DFT results

Compound	Space group	System	Method	Remark	Result
cubic metallic silver	Fm-3m	Rh at a substitutional site	r2SCAN	-	relaxation volume in a 216-site supercell -4.5 Å³; d_min(defect–Ag) 2.87 Å; Bader net charge of the rhodium atom forming the defect -0.24 e
gas-phase ion-pair formation e⁻ + InMe2(AsH3) → InMe(AsH3)⁺ + CH3⁻ + e⁻	-	-	ωB97M-V//ωB97X-D3(BJ)	not checked against measurements	thermochemical threshold Eth(0 K) 8.04 eV
WCl₅ adsorbed on hydroxylated m-HfO₂(-111), 2.3 terminal + 2.3 bridging OH nm⁻²	-	intact molecule, surface coverage 0.76 nm^-2	rev-vdW-DF2//r²SCAN+rVV10	not checked against measurements; at best metastable, as a reacted form is lower in r2SCAN+rVV10; a bond of the surface opens	E_ads (negative for stable adsorption) -2.70 eV
gas-phase dissociative attachment (e + SiH(OH)₂ → OH⁻ + SiH(OH))	-	-	r²SCAN-D4//ωB97X-D3(BJ)	not checked against measurements	thermochemical threshold Eth(0 K) 2.54 eV
clean (110) facet of Mo	-	reaction Mo(CO)6 → Mo(CO)5* + CO* at a full inhibitor layer of bis(dimethylamino)dimethylsilane (bound by SiMe2(NMe2)2 → SiC6H17N2* + ½ H2; 2.0 per nm²), 1.54 nm² surface unit cell, gas-phase pressure of 10 Pa	transition-state theory on optB88-vdW//r²SCAN+rVV10	not checked against measurements; from a constrained structure, not a true saddle; the inhibitors move aside, over an unknown barrier; the top may be a constrained point on the way into the layer; with estimated vibrations	Arrhenius parameter Ea for the rate constant from the adsorbed state at 250 °C 0.78 eV; decadic logarithm of the rate coefficient in s⁻¹ for reaction out of the adsorbed state at 250 °C 3.2; log10 of the rate constant of the reverse reaction in s⁻¹ at 250 °C -14.2; log10 of the reactive uptake coefficient at 250 °C -7.9
Cl in place of one Si atom in the top plane of the Si/Ti-terminated C54-TiSi2(131) surface	-	c > b > a cell setting, Cl does not stay on the site when relaxed	BEEF-vdW on rescaled rev-vdW-DF2 geometries	the same calculation in rev-vdW-DF2 missed its lab check on pure metals	Cl-for-Si substitutional energy with μ(Cl) = E(HCl, gas) − ½E(H₂, gas) and μ(Si) = E(solid Si) per atom -1.59 eV; solute segregation energy (zero at the corresponding site 4.6 Å deep, negative where this site is more stable) -3.59 eV
interstitial O in a stack of monoclinic HfO2(001) between TiN(111) electrodes	-	3.5 Å inside the electrode from interface 1, 6.3×10¹³ per cm²	HSE06	one site in one model; the defect moves or rebonds away from this site; only metastable here; far spins add noise; not checked against measurements	defect formation energy at the electrode Fermi level, referenced to O₂ molecules 0.18 eV
gas-phase EI fragmentation GeFCl + e⁻ → [GeCl]⁺ + F + 2e⁻	-	-	r²SCAN-D4//ωB97X-D3(BJ)	not checked against measurements	thermochemical threshold Eth(0 K) 12.92 eV
H₃PO₄-aided reaction of Si(OH)₃-NHSiH₃ (SiN cluster model) with liquid water to break the Si-N bond	-	associative pathway, 3 additional explicit waters, etchant concentration 1 mol/L	ωB97M-V/SMD//B3LYP-D4	this method missed its lab check	relative Gibbs energy of the pre-reactive complex (25 °C, separated reactants as zero) 19.1 kJ mol⁻¹; G(TS1) − G(separated reactants) for Si–O formation at 25 °C 40.7 kJ mol⁻¹; Gibbs free energy of the first intermediate (adduct) relative to the separated reactants at 25 °C 28.7 kJ mol⁻¹; Gibbs energy ΔG of the 2nd intermediate (addition complex) relative to the infinitely separated reactants at 25 °C 25.1 kJ mol⁻¹; ΔG(TS3, Si–N cleavage) vs. separated reactants at 25 °C 30.3 kJ mol⁻¹; ΔG of the product complex vs. separated reactants (25 °C) -18.4 kJ mol⁻¹
fluorine substituting for oxygen in amorphous indium gallium zinc oxide (In:Ga:Zn = 2:3:1)	-	-	DD-PBE0	a learned potential made the glass; not checked against measurements	O vacancy filling energy standard deviation across sites (½F₂ as the source, initial charge 0, final charge +1, Fermi energy at the CBM) 0.50 eV; O vacancy filling energy standard deviation across sites (½F₂ as the source, initial charge +2, final charge +1, Fermi energy at the CBM) 0.49 eV
monoclinic (P21/c) Hf0.5Zr0.5O2 with Lu on 18.8% of the cation sites and compensating vacancies on 4.69% of the O sites	-	stress-free, one quasi-random Hf13Zr13Lu6O61 cell	HSE06	the monoclinic phase is strongly distorted	mean static relative permittivity at constant strain 17.5; lowest principal static κ at fixed strain 15.8; intermediate principal static dielectric constant (strain-clamped) 17.7; largest principal static εr at constant strain 19.2
mono-H-terminated Si(100)-(2×1) (one H bonded to each dimer atom)	-	etch step H2O2(g) → H2O (near the surface, with no covalent bond to it) + O (on its neighbour Si and the site's own Si), with the surface's Si-Si (the named bond) parted (the first reaction of H2O2 near the Si-Si back bond of (*Si)2Si(OH)2; once the site has reacted with 1 H2O), cell area 1.18 nm²	transition-state theory on r²SCAN+rVV10	this method missed its lab check on barriers; another bond may react more easily	log10 of the pseudo-first-order rate constant in s⁻¹ per free site, from the gas at 1 Torr and 25 °C -0.9; log10 of the pseudo-first-order rate constant in s⁻¹ per free site, from the gas at 1 Torr and 250 °C 0.0; log10 of the pseudo-first-order rate constant in s⁻¹ per free site, from the gas at 1 Torr and 600 °C 0.6; log10 of the first-order rate constant in s⁻¹ for reaction of the adsorbed reactant at 25 °C 1.4; log10 of the first-order rate constant in s⁻¹ for reaction of the adsorbed reactant at 250 °C 6.0; log10 of the first-order rate constant in s⁻¹ for reaction of the adsorbed reactant at 600 °C 8.6